Task: estimate the r2SCAN-D4//ωB97X-D3(BJ) result for dissociative electron attachment to gas-phase AsH₂(OH) producing AsH₂⁻ and OH (remark: not checked against measurements).
Answer: thermodynamic threshold (T = 0 K) 1.96 eV

Task: estimate the optB88-vdW//rev-vdW-DF2 result for the reaction CH2C(C)CH2* → CH2CC* + CH2* on N-terminated ε-TaN(10-11) (remark: the same calculation in rev-vdW-DF2 missed its lab check).
Answer: E_a from the adsorbed reactant 1.41 eV

Q: What does r2SCAN-D4//PBE0-D3(BJ) give for the gas-phase reaction ZrCp(NEtMe)3 → ZrCp(NEtMe)2 + NEtMe (remark: not checked against measurements)?
A: The bond dissociation enthalpy (BDE) at 298 K is 317.2 kJ/mol.

Task: estimate the RPBE//rev-vdW-DF2 result for CHCHC(ads) on Si-terminated WSi₂(112), tetragonal phase (remark: the same calculation in rev-vdW-DF2 missed its lab check).
Answer: E_f (vs. CH₄(g), H₂(g)) 3.93 eV